DFT results

MgZr2Rh [P4mm, no. 99], neutral V_Rh defect, supercell size: 32 atoms by DFT (r2SCAN) -> density of electronic states g(E) within roughly 0.4 eV on either side of the Fermi level 0.592 states/eV per atom
Nb2Rh2In [I4/mmm, no. 139] by DFT (r2SCAN) (remark: doubtful: the average over energy may be far from the value at the Fermi level itself, and can even change the other way) -> density of electronic states g(E) within roughly 0.4 eV on either side of the Fermi level 0.782 states/eV per atom
theta-TaN, Sc_Ta defect, 1 out of 18 by r2SCAN+SOC -> density of electronic states g(E) within roughly 0.4 eV on either side of the Fermi level 0.260 states/eV per atom
CaLa2Zn3 [P4/mmm, no. 123] by DFT (r2SCAN) -> density of electronic states g(E) within roughly 0.4 eV on either side of the Fermi level 0.777 states/eV per atom
PdNi3GeSi [P3m1, no. 156] by hybrid DFT (HSE06) -> density of electronic states g(E) within roughly 0.4 eV on either side of the Fermi level 0.327 states/eV per atom
SmTlSe2 [R-3m, no. 166] by DFT (r2SCAN) -> density of electronic states g(E) within roughly 0.4 eV on either side of the Fermi level 0.892 states/eV per atom, spin polarization around the Fermi energy 75.03 %, maximum site-projected spin moment 5.322 μ_B
TiCu4ZnAl2 [P4/mmm, no. 123], Ga_Zn defect, 1 out of 4 by r2SCAN+SOC -> density of electronic states g(E) within roughly 0.4 eV on either side of the Fermi level 0.376 states/eV per atom
La6C2BiSb [Fm-3m] by DFT (r2SCAN) -> density of electronic states g(E) within roughly 0.4 eV on either side of the Fermi level 0.693 states/eV per atom, G_VRH 40.30 GPa, isotropic Young's modulus in the Voigt–Reuss–Hill (VRH) scheme 100.4 GPa, excess enthalpy over a mechanical mixture of Pm-3m La3CSb and Pm-3m La3CBi 0.751 meV per atom, ν (Hill average) 0.246, longitudinal wave speed c_L in a polycrystal 4.136 km/s
ordered Mg1.5Zn1.5Ga [Cmcm, no. 63] by WC -> density of electronic states g(E) within roughly 0.4 eV on either side of the Fermi level 0.292 states/eV per atom
HfZrMoN3 [P-6m2], Ta substituting for Zr (site 1 of 2), 1 in 8 by hybrid DFT (HSE06) -> density of electronic states g(E) within roughly 0.4 eV on either side of the Fermi level 0.394 states/eV per atom
Ti2InN MAX phase, Fe_Ti defect, 1 out of 16 by DFT (LDA) -> density of electronic states g(E) within roughly 0.4 eV on either side of the Fermi level 0.558 states/eV per atom, spin polarization around the Fermi energy -6.25 %, total spin magnetic moment of the cell 2.608 μ_B, maximum site-projected spin moment 2.298 μ_B
HfSb2 [Pnnm] by SG4 -> density of electronic states g(E) within roughly 0.4 eV on either side of the Fermi level 0.308 states/eV per atom
Sc5Ir6Sn [C2/m, no. 12], neutral Ir_Sc defect (site 2 of 3), supercell size: 24 atoms by r2SCAN+SOC -> density of electronic states g(E) within roughly 0.4 eV on either side of the Fermi level 0.431 states/eV per atom
Ag5Al [P4/mmm, no. 123] by r2SCAN+D3(BJ)-ATM -> density of electronic states g(E) within roughly 0.4 eV on either side of the Fermi level 0.267 states/eV per atom
Sc4Ge2O [I4/mmm], Sn substituting for Ge, 1 in 10 by hybrid DFT (HSE06) -> density of electronic states g(E) within roughly 0.4 eV on either side of the Fermi level 0.601 states/eV per atom
Nb3MoS7Se [R3m], neutral Se interstitial, 36-atom cell by r2SCAN+SOC -> density of electronic states g(E) within roughly 0.4 eV on either side of the Fermi level 0.542 states/eV per atom